Computed values

Within PBEsol, Zn diffusing along the (10-11)[1-210] STGB of hcp Ru (remark: the same calculation in r2SCAN missed its lab check) is found to have a Q = E_f + E_m along [1-210] (E_f = 0 if no defect must form) of 4.04 eV, a Q = E_f + E_m along [10-1-2] (E_f = 0 if no defect must form) of 4.72 eV, an activation energy in the easiest direction minus the bulk value of -0.95 eV and an activation energy of the triple product sδD_gb minus that of bulk diffusion (easiest direction) of -1.51 eV.